tungsten hydride WH in P6_3/mmc, under biaxial strain of -4.5% in the (0001) plane, other dimensions fixed
functional: LAK
DOS within ~0.2 eV of EF: 0.318 states/eV per atom
average Fermi velocity: 5.302 10⁵ m/s
strain energy Es: 91.89 meV atom⁻¹
mean in-plane stress σ∥ (positive = tensile): -39.35 GPa

Nb2VZn in P4/mmm
functional: PBEsol
DOS within ~0.2 eV of EF: 0.852 states/eV per atom
average Fermi velocity: 3.345 10⁵ m/s
direction-averaged ωp: 4.871 eV
in-plane Drude plasma frequency: 5.097 eV
c-axis Drude plasma frequency: 4.383 eV
ρ0λ averaged over transport directions: 8.540 10⁻¹⁶ Ω m²

YScSi in I4/mmm
functional: r2SCAN
DOS within ~0.2 eV of EF: 1.103 states/eV per atom
Hill-averaged shear modulus GH: 55.50 GPa
Young's modulus (Voigt–Reuss–Hill average): 134.9 GPa
c11: 132.9 GPa
c12: 52.81 GPa
c13: 38.61 GPa

Nb2VRh in P4/mmm
functional: LDA
DOS within ~0.2 eV of EF: 0.867 states/eV per atom
average Fermi velocity: 2.969 10⁵ m/s

palladium zinc selenide Pd5ZnSe in P4/mmm
functional: PBEsol
DOS within ~0.2 eV of EF: 0.252 states/eV per atom

intermetallic Sc2IrCo in Fm-3m
functional: r2SCAN
DOS within ~0.2 eV of EF: 0.346 states/eV per atom
average Fermi velocity: 5.248 10⁵ m/s
spin polarization near the Fermi level: 12.67 %
maximum atom-resolved spin moment: 1.307 μB

Hf4ON in Cmmm
functional: HISS+SOC
DOS within ~0.2 eV of EF: 0.303 states/eV per atom

intermetallic MoMgZn2 in P4/mmm, cell parameters taken from MoAgZn2
functional: r²SCAN+SOC
DOS within ~0.2 eV of EF: 0.455 states/eV per atom
average Fermi velocity: 5.764 10⁵ m/s

TaV2 Laves phase in Fd-3m, uniaxial [110] strain of -1%
functional: r2SCAN
DOS within ~0.2 eV of EF: 1.539 states/eV per atom
strain energy Es: 0.178 meV atom⁻¹
uniaxial normal stress (compression negative): -0.761 GPa

CrB-type NbB, (010) plane strained biaxially by +1.5%
functional: HSE06
DOS within ~0.2 eV of EF: 0.201 states/eV per atom
average Fermi velocity: 6.313 10⁵ m/s
strain energy Es: 10.26 meV atom⁻¹
mean in-plane stress σ∥ (positive = tensile): 9.468 GPa

VReS3Se in P3m1, cell parameters taken from WReS3Se
functional: r²SCAN+D3(BJ)
remark: doubtful: the cells may be in different spin or electronic states, so their differences needn't come from the stated change
DOS within ~0.2 eV of EF: 0.553 states/eV per atom

Hf2TiSe3Te3 in P3m1, uniaxial [11-20] strain of +1.5%
functional: r²SCAN+D3(BJ)+SOC
DOS within ~0.2 eV of EF: 0.227 states/eV per atom

tungsten molybdenum silicide W5MoSi2 in P-4m2, cell parameters taken from V5MoSi2
functional: optB86b-vdW
DOS within ~0.2 eV of EF: 0.379 states/eV per atom

Hf4Ga2CN in P-3m1
functional: LDA (VWN)
remark: doubtful: the average over energy may be far from the value at the Fermi level itself, and can even change the other way
DOS within ~0.2 eV of EF: 0.339 states/eV per atom

intermetallic LaNiCu2 in R-3m, cell parameters taken from SrNiCu2
functional: LDA
DOS within ~0.2 eV of EF: 0.929 states/eV per atom
average Fermi velocity: 2.552 10⁵ m/s

aluminum tantalum germanide AlTaGe in P4/nmm
functional: r²SCAN+SOC
DOS within ~0.2 eV of EF: 0.384 states/eV per atom